Simulation summary

Within r2SCAN meta-GGA, the Σ9 (111)/(-1-15)[1-10] asymmetric tilt grain boundary in rock-salt TiC (remark: not checked against measurements) is found to have a W_sep (work of separation) of 3.81 J/m^2.
Within PBE0-D3(BJ)//ωB97X-D3(BJ), the gas-phase dissociation BMe2(NHtBu) → BMe(NHtBu) + CH3 (remark: not checked against measurements) is found to have a bond strength (BDE, 0 K) of 4.15 eV.
Within rev-vdW-DF2, Mo(110) slab with a CHC adsorbate layer (cell cross-section 1.12 nm^2) (remark: a forced packing, past saturation) is found to have a ΔE_f per adsorbate at 8.0 nm^-2 vs. CH4(g) and H2(g), mean of 1.94 eV.
One Kr atom in amorphous SiCN:H dielectric whose H atomic fraction is 39% (represented by Si36N22C28H54) (at the migration bottleneck of one glass model, centred 1.69 Å from the nearest atom before gas insertion, tightest contact 2.72 Å from guest Kr to host H) was studied in rev-vdW-DF2 on r2SCAN+rVV10 geometries (remark: not checked against measurements; the glass is a bond-switching model), where its E_TS − E_gas for permeation (TS: highest point of the easiest path through the glass, gas: free-gas reference state) equals 0.33 eV and its percolation barrier for diffusion through the glass, measured from the deepest site equals 0.63 eV.